Ag2HgSiTeSe3 [Cm], neutral Ag vacancy / r2SCAN+rVV10 with the RPA's correction / formation energy of a neutral Ag vacancy including the random phase approximation correction 0.34 eV
Ag2SiS3 [Cmc21], neutral Ag vacancy / r2SCAN with the RPA's correction / formation energy of a neutral Ag vacancy including the random phase approximation correction 1.21 eV
Ag2InBS4 [I-4], neutral Ag vacancy / r2SCAN+rVV10 with the RPA's correction / formation energy of a neutral Ag vacancy including the random phase approximation correction 0.97 eV
GaAgTeS [Cc, No. 9], neutral Ag-site vacancy / r2SCAN+rVV10 with the RPA's correction / formation energy of a neutral Ag vacancy including the random phase approximation correction 0.75 eV
Ag2SiSeS2 [Imm2, No. 44], neutral Ag-site vacancy / r2SCAN+rVV10 with the RPA's correction / formation energy of a neutral Ag vacancy including the random phase approximation correction 0.68 eV